First-principles data

Formula  System  Functional  Result
h-BN-like Al<sub>0.75</sub>Sc<sub>0.25</sub>N with 6.25% Zr and 2.08% compensating vacancies on the cation sublattice, constrained to be planar  pinned to the wurtzite polymorph's (0001) surface mesh, biaxial in-plane strain of +3%, cation disorder from a single Al<sub>32</sub>Sc<sub>12</sub>Zr<sub>3</sub>N<sub>48</sub> SQS  r2SCAN+rVV10  effective CN of Al 4.2; average bond length l<sub>av</sub> of Al 1.936 Å; effective CN of Sc 4.7; average bond length l<sub>av</sub> of Sc 2.093 Å; effective CN of Zr 4.7; average bond length l<sub>av</sub> of Zr 2.086 Å
Sr-Ti codoped zincblende AlN with 12.5% and 12.5% of the cations replaced, respectively  cell and ions relaxed to zero stress, single Al<sub>36</sub>Sr<sub>6</sub>Ti<sub>6</sub>N<sub>48</sub> SQS cell  r2SCAN+rVV10  effective CN of Al 3.9; average bond length l<sub>av</sub> of Al 1.911 Å; effective CN of Ti 3.9; average bond length l<sub>av</sub> of Ti 1.925 Å; effective CN of Sr 4.0; average bond length l<sub>av</sub> of Sr 2.372 Å
(Mg, Zr) co-doped layered hexagonal AlN with 8.33% Mg and 8.33% Zr on the cation sites, layers held flat  pinned to the wurtzite polymorph's (0001) surface mesh, biaxial in-plane strain of +1%, cation disorder from a single Al<sub>40</sub>Mg<sub>4</sub>Zr<sub>4</sub>N<sub>48</sub> SQS  r2SCAN+rVV10  effective CN of Al 3.7; average bond length l<sub>av</sub> of Al 1.861 Å; effective CN of Mg 4.3; average bond length l<sub>av</sub> of Mg 2.012 Å; effective CN of Zr 4.3; average bond length l<sub>av</sub> of Zr 2.039 Å